## Ir grown on Ir(211) by thermal ALD from alternating exposures to (MeCp)Ir(cod) and NH<sub>3</sub>, doses: 10 Pa for 2 s then 100 Pa for 10 s, with 5 s purges, cod: 1,5-cyclooctadiene
a mean-field microkinetic model on r²SCAN+rVV10//rev-vdW-DF2 (worse than guessing on published processes) results
remark: this model missed its lab check; every site acts as a step edge in the model; the precursor already loosens a ligand as it lands; the model has no sink for the precursor's carbon, so any that stays limits growth; near this end, the cycles swing, perhaps falsely, and their mean is taken
minimum temperature of the ALD window, scanned from 50 to 400 °C: 400 °C

## gaseous TaEt⁺, quartet, rearranged, cation of: ethyltantalum
ωB97X-D3(BJ) results
stockholder (Hirshfeld) charge on Ta: 0.84 e
Ta Hirshfeld spin population: 2.84

## reaction NiCp(NO)* → Ni(Cp)* + NO* on Al/Ni-terminated NiAl(110)
optB88-vdW//rev-vdW-DF2 results
remark: this method puts whole depositions too far uphill
ΔE<sub>r</sub> (each adsorbed species calculated separately): 0.06 eV

## reaction CoCp(CO)2(g) + 3 SiH2Cl2(g) → CoSi2(s) + SiCl2(g) + 5/2 C2H2(g) + 2 CO(g) + H2(g) + 4 HCl(g)
optB88-vdW//rev-vdW-DF2 results
remark: this method missed its lab check, putting depositions too far uphill
reaction energy (electronic): 9.99 eV
ΔG at 200 °C with each gas at 1 bar: 5.13 eV
ΔG at 300 °C with each gas at 1 bar: 4.22 eV
ΔG at 400 °C with each gas at 1 bar: 3.31 eV

## MgZn2-type BaMg<sub>2</sub>, r2SCAN structure
r²SCAN with spin–orbit coupling results
specific Sharvin conductance, (0001) plane: 0.172 ×10¹⁵ S/m²
specific Sharvin conductance, (10-10) plane: 0.366 ×10¹⁵ S/m²
specific Sharvin conductance, (11-20) plane: 0.375 ×10¹⁵ S/m²
specific Sharvin conductance, (10-11) plane: 0.337 ×10¹⁵ S/m²

## P42/mnm phase of SnO<sub>2</sub> in which tungsten substitutes for 2.08% of the tin atoms (5.7×10²⁰ dopants per cm³), periodic array of neutral dopants, at the undoped r2SCAN lattice, no spin-orbit coupling
LAK on r²SCAN geometries results
remark: not checked against measurements
Fermi level relative to the conduction band minimum of the undoped host at the same electron concentration with a jellium background: 0.862 eV

## aqueous conversion of [Zn(HCO3)(OH)(H2O)4] (octahedral, singlet, ligand bound by 1 O, protonated at O) to [Zn(HCO3)(OH)(H2O)3] (trigonal bipyramidal, singlet, ligand bound by 1 O, protonated at O), balanced by liquid water; ligand, in any protonation state: carbonate
ωB97M-V/SMD//B3LYP-D4 with 12 explicit outer waters and a learned potential's vibrations results
remark: not checked against measurements; unsure by about 10 kJ/mol
standard Gibbs free energy change at 25 °C: 1.0 kJ/mol

## cleavage of the GeF<sub>2</sub>Br–F bond in gas-phase GeF<sub>3</sub>Br
ωB97M-V//ωB97X-D3(BJ) results
remark: not checked against measurements
bond dissociation energy D_0: 5.11 eV

## gas-phase reaction SbH2(vinyl) → SbH + C2H4
ωB97M(2)//PBE0-D3(BJ) results
remark: not checked against measurements
reaction enthalpy ΔH<sub>r</sub> at T = 298 K: 71.9 kJ/mol

## RuO<sub>4</sub> on Al-terminated RuAl(100) with a preadsorbed C<sub>2</sub>H<sub>5</sub> density of 4.7 × 10¹⁴ cm⁻², 1.07 nm² cell
rev-vdW-DF2 results
remark: the layer rearranges into a higher form than its reference, and a lower one may exist
d(Ru_ads–Al_surf), shortest: 2.45 angstrom
shortest bond from adsorbate Ru to surface Ru: 2.53 angstrom
d(O_ads–Al_surf), shortest: 1.88 angstrom
d<sub>max</sub>(Ru-O) within the adsorbate: 2.06 angstrom

## TiN (Fm-3m), under a constant hydrostatic pressure of 8 GPa, in tension along [111], other stresses relaxed, stress and strain counted from the hydrostatic state
DFT (r2SCAN) results
remark: past the first instability in r2SCAN
d(Ti–N) of the most stretched bond at tensile strain ε = 20%: 2.200 angstrom
d(Ti–N) of the most stretched bond at tensile strain ε = 22.5%: 2.217 angstrom
d(Ti–N) of the most stretched bond at tensile strain ε = 25%: 2.235 angstrom
d(Ti–N) of the most stretched bond at tensile strain ε = 27.5%: 2.253 angstrom
d(Ti–N) of the most stretched bond at tensile strain ε = 30%: 2.272 angstrom
d(Ti–N) of the most stretched bond at tensile strain ε = 32.5%: 2.292 angstrom

## amorphous Ga-Zn oxide (Ga:Zn = 1:1), O atom (bonded to 2 Ga and 1 Zn; 3.08 Å from the defect) at an O vacancy (charge 0; the missing O was bonded to 2 Ga and 2 Zn; nearest metals Zn at 1.7 Å, Ga at 1.8 Å, Ga at 1.8 Å, Zn at 2.6 Å and Zn at 3.1 Å)
DFT (r2SCAN) results
remark: such values missed their lab check; a learned potential made the glass
¹⁷O quadrupolar coupling constant C_Q: 4.93 MHz
asymmetry parameter η of the electric field gradient tensor: 0.77

## gaseous BMe2(NH2), name: aminodimethylborane
PBE0-D3(BJ)//ωB97X-D3(BJ) results
remark: not checked against measurements
first adiabatic ionization energy: 9.46 eV

## cleavage of free IrHCl3⁺ into IrHCl2 and Cl with the charge retained on the Cl fragment
ωB97M-V//ωB97X-D3(BJ) results
remark: not checked against measurements
fragmentation energy at 0 K: 6.05 eV

## cubic W (Im-3m), migration of the C interstitial, at the highest saddle for diffusion in three dimensions, C next to 4 W
DFT (r2SCAN) results
remark: rough, from a coarse k-mesh
trace of the relaxation volume tensor: 9.5 Å^3

## amorphous SiO<sub>2</sub> with 4.1×10¹⁴ OH/cm², reaction Mo(CO)6 → Mo(CO)5* + CO at a full inhibitor layer of bis(dimethylamino)dimethylsilane (bound by SiMe2(NMe2)2 + H* → SiC4H12N* + C2H7N; 2.1 per nm²), less one molecule per cell,, 1.45 nm² cell, gas at 10 Pa
transition-state theory on r²SCAN+rVV10 results
remark: not checked against measurements; one patch of a glass that a learned potential made; the reference layer relaxed to a lower form; the slab has a lower form; with estimated vibrations
log10 k in s⁻¹ for the product desorption step at 250 °C: 12.5
log10 of the fraction of impinging molecules that react at 250 °C: -12.6

## amorphous Si3N4 with 4.3 NH2 and 4.3 NH per nm², reaction [C2F3O2]* + HfCp(NMe2)3 → NMe2* + [C2F3O2]Hf(C5H5)(NMe2)2 (HfCp(NMe2)3 = (cyclopentadienyl)tris(dimethylamido)hafnium) at a full inhibitor layer of CF3COOH (bound by CF3COOH + NH2* → C2O2F3* + NH3; 3.4 per nm²), less one molecule per cell,, 1.16 nm² cell
HSE06-D3(BJ)//r²SCAN+rVV10 results
remark: not checked against measurements; its edge-sharing tetrahedra may be unusually reactive; one patch of a glass that a learned potential made; the slab has a lower form
ΔE, separated reactants → adsorbed products: -1.44 eV
net reaction energy with reactants and products at infinite separation: -0.64 eV

## clean Mo(110), reaction Mo(NMe2)4 → C8H23MoN4* + H* (by C-H scission; Mo(NMe2)4 = tetrakis(dimethylamido)molybdenum) at a full inhibitor layer of acetylacetone (enol) (bound by Hacac → C5H7O2* + ½ H2; 3.3 per nm²), 1.54 nm² cell, gas at 10 Pa
transition-state theory on optB88-vdW//r²SCAN+rVV10 results
remark: not checked against measurements; a product has no bond to the surface, and might desorb; an unconfirmed saddle; with estimated vibrations
log10(k<sub>rev</sub>/s⁻¹) at 250 °C: -0.2

## InGaZnO<sub>4</sub> (amorphous), O atom (bonded to 1 In and 2 Ga; 2.80 Å from the defect) at interstitial H (charge -1; as H on metal; nearest metals Zn at 1.7 Å, In at 1.8 Å, Ga at 2.9 Å, Zn at 3.0 Å and In at 3.2 Å)
HSE06 on r²SCAN geometries results
remark: such values missed their lab check; a learned potential made the glass; usually not the lowest form at this charge; includes a lasting rearrangement of the glass
¹⁷O quadrupolar coupling constant C_Q: 6.03 MHz

## Si nitride Si-N bond cleavage by H<sub>2</sub>PO<sub>4</sub>⁻ (Si(OH)<sub>3</sub>-N(SiH<sub>3</sub>)<sub>2</sub> cluster, aqueous phase), 3 further explicit waters, etchant at 1 mol/L, associative path
ωB97M-V/SMD//B3LYP-D4 results
remark: this method missed its lab check
ΔE<sub>elec</sub> of the reactant complex vs. separated reactants: -59.3 kJ/mol
electronic energy of TS1 (Si–O bond formation) relative to the isolated reactants: -35.1 kJ/mol
electronic energy change from the separated reactants to the first intermediate (adduct): -38.8 kJ/mol
ΔE(TS2, H transfer) relative to separated reactants: 0.1 kJ/mol
ΔE<sub>elec</sub> of INT2 (adduct) vs. separated reactants: -47.0 kJ/mol
TS3 electronic energy (Si-N bond breaks, vs. free reactants): -44.3 kJ/mol

## conversion of [CoCl<sub>2</sub>(H<sub>2</sub>O)<sub>4</sub>] to [CoCl<sub>2</sub>(OH)(H<sub>2</sub>O)<sub>2</sub>]⁻ in water by H⁺ dissociation coupled with H<sub>2</sub>O elimination
PBE0-D3(BJ)/SMD//B3LYP-D4 with no outer waters and a literature proton hydration energy results
remark: the same calculation in ωB97M-V/SMD missed its lab check; the method's mean absolute error on like measurements is 4.1 log units
pK_a at 25 °C: 10.5

## gas-phase reaction SnEtCl3 → SnCl3 + Et
r²SCAN-D4//PBE0-D3(BJ) results
BDE_298: 240.5 kJ/mol

## clean Ru(0001), reaction Ru(EtCp)2 → C14H17Ru* + H* (by C-H scission; Ru(EtCp)2 = bis(ethylcyclopentadienyl)ruthenium) at a full inhibitor layer of methanesulfonic acid (bound by MeSO3H → CH3SO3* + ½ H2; 5.7 per nm²), 1.57 nm² cell
rev-vdW-DF2//r²SCAN+rVV10 results
remark: not checked against measurements; an inhibitor lifts off the surface, over an unknown barrier; includes a rearrangement of the surface; the inhibitors move aside, over an unknown barrier
E<sub>TS</sub> relative to the separated reactants: 1.36 eV
barrier height measured from the adsorbed state: 2.04 eV
transition-state destabilization by the inhibitor (positive if raised), inhibited minus uninhibited surface at their respective best sites: 3.19 eV

## electron-induced loss of a singly charged oxygen cation from gas-phase LaOBr leaving neutral LaBr and 2 free electrons
r²SCAN-D4//ωB97X-D3(BJ) results
remark: not checked against measurements; a ground state's spin is unsure
thermochemical threshold at 0 K: 21.37 eV